Simulation summary

| compound | case | functional | remark | Mo 3d5/2 BE (vs. E_F, one-point calibration to experiment) [eV] | Mo 3d5/2 binding energy shift relative to the substrate peak [eV] |
|---|---|---|---|---|---|
| pristine molybdenum (110) substrate | surface Mo atom (bonded to 10 Mo, and to 4 C of the adsorbate; 0.2 Å above the adsorbate-free surface's top heavy atom) beside intact adsorbed CpH, coverage = 0.89/nm2 | PBEsol ΔSCF on r²SCAN+rVV10 geometries | its lab check passed, but had no case like this | 228.00 | 0.10 |